First-principles data

AgCuF6 (silver copper fluoride) in R-3, no. 148 / SevenNet-0 (machine-learned potential) / min. optical phonon freq. at Γ (imag. as negative) 50.88 cm⁻¹
HfVO4 (hafnium vanadium oxide) in P2_1/c, no. 14 / GGA-PBEsol / min. optical phonon freq. at Γ (imag. as negative) -55.82 cm⁻¹
BaAu2SnS4 (barium gold tin sulfide) in I222, no. 23 / SevenNet-l3i5 (machine-learned potential) / min. optical phonon freq. at Γ (imag. as negative) 30.68 cm⁻¹
Cd2SnS2Se in P3m1, no. 156 / GGA-PBEsol / min. optical phonon freq. at Γ (imag. as negative) 67.53 cm⁻¹
LaZn2GaGe (lanthanum zinc gallium germanide) in Imm2, no. 44 / PET-MAD-S 1.6 (machine-learned potential) / min. optical phonon freq. at Γ (imag. as negative) 40.11 cm⁻¹
Na2PdH6 (sodium palladium hydride) in Fm-3m, no. 225 / PET-OMat-S (machine-learned potential) / min. optical phonon freq. at Γ (imag. as negative) 131.9 cm⁻¹
Hf2Mo3Ge4 (hafnium molybdenum germanide) in P2_1/c, no. 14 / PET-OMAD-S (machine-learned potential) / min. optical phonon freq. at Γ (imag. as negative) 61.85 cm⁻¹
Hf-Zr-Ga-Bi compound Hf3Zr3GaBi2 in P-62m, no. 189 / GGA-PBEsol / min. optical phonon freq. at Γ (imag. as negative) 75.23 cm⁻¹